rev-vdW-DF2 run on single I-for-Si substitution in the top atomic plane of the Mo/Si-terminated tetragonal MoSi2(110) slab, I relaxes off the site finished: height of I above the clean surface's top atoms = 2.03 Å, displacement of I from the lattice site = 2.30 Å, distance from I to the nearest Si = 2.76 Å, distance from I to the nearest Mo = 3.05 Å, Bader charge of I = -0.40 e, largest displacement of a host atom = 0.25 Å